Calculated properties

With r²SCAN, we obtain for LaNi4Zn8 (I4/mmm, No. 139) a mean La Bader volume of 20.1 Å^3, a mean Ni Bader volume of 13.5 Å^3 and a mean Zn Bader volume of 13.9 Å^3.

With r²SCAN, we obtain for Mg2B24C (P-4n2, No. 118) a mean Mg Bader volume of 4.6 Å^3, a mean B Bader volume of 7.5 Å^3 and a mean C Bader volume of 13.9 Å^3.

Calculations on KIrV2O8 (C2/m) with r²SCAN yield a mean K Bader volume of 20.5 Å^3, a mean Ir Bader volume of 10.9 Å^3, a mean V Bader volume of 7.9 Å^3 and a mean O Bader volume of 16.7 Å^3.

Calculations on TaZnAl4 (Pmmm, No. 47) with r²SCAN yield a mean Ta Bader volume of 21.5 Å^3, a mean Zn Bader volume of 19.8 Å^3 and a mean Al Bader volume of 13.4 Å^3.

With r²SCAN, we obtain for TiMnAu4 (P4/mmm, No. 123) a mean Ti Bader volume of 10.1 Å^3, a mean Mn Bader volume of 11.0 Å^3 and a mean Au Bader volume of 20.1 Å^3.

Calculations on Cu5Al2Si (Pbam, No. 55) with r²SCAN yield a mean Cu Bader volume of 13.7 Å^3, a mean Al Bader volume of 6.8 Å^3 and a mean Si Bader volume of 16.5 Å^3.

Calculations on La2Ni4Sn3Ge (P-4m2, No. 115) with r²SCAN yield a mean La Bader volume of 22.0 Å^3, a mean Ni Bader volume of 16.2 Å^3, a mean Sn Bader volume of 22.4 Å^3 and a mean Ge Bader volume of 19.6 Å^3.

With r²SCAN, we obtain for Ti4Ta2C3S3 (C2/c, No. 15) a mean Ti Bader volume of 8.8 Å^3, a mean Ta Bader volume of 12.0 Å^3, a mean C Bader volume of 12.8 Å^3 and a mean S Bader volume of 18.9 Å^3.